Compound & Space group & Theory & Result & experiment \\
\hline
YPtAl & Pnma, #62 & r2SCAN & density 8.78 g/cm³; energy above competing phases -71 meV/atom; cohesive energy 5.71 eV/atom; states at Fermi level 0.48 per eV per atom & - \\
MgAl6O10 & Cm, #8 & r2SCAN & density 3.63 g/cm³; energy above competing phases 38 meV/atom; cohesive energy 6.29 eV/atom & - \\
ZrNbC2 & C2/m, #12 & r2SCAN & density 7.15 g/cm³; energy above competing phases 13 meV/atom; cohesive energy 7.66 eV/atom; states at Fermi level 0.28 per eV per atom & - \\
wurtz-kesterite Li2ZnSnS4 & - & r2SCAN & density 3.16 g/cm³; energy above competing phases -18 meV/atom; cohesive energy 3.52 eV/atom & Li2ZnSnS4 (phase not stated): density = 3.173 g/cm³ (calculated from X-ray cell) \\
Sc4Rh7Ge6 & Im-3m, #229 & r2SCAN & density 8.28 g/cm³; energy above competing phases -62 meV/atom; cohesive energy 5.54 eV/atom; states at Fermi level 0.44 per eV per atom & density = 8.269 g/cm³ (U4Re7Si6 type, 293 K) \\
Co10Ge3O16 & R-3m, #166 & r2SCAN+U+rVV10 & density 5.99 g/cm³; energy above competing phases -8 meV/atom & - \\
Sc5HfN4 & C2/m, #12 & r2SCAN & density 5.47 g/cm³; energy above competing phases 73 meV/atom; cohesive energy 6.25 eV/atom; states at Fermi level 0.40 per eV per atom & - \\
Ag2HgSiSe2S2 & C2, #5 & r2SCAN+rVV10 & density 5.85 g/cm³; energy above competing phases 41 meV/atom; cohesive energy 3.28 eV/atom & - \\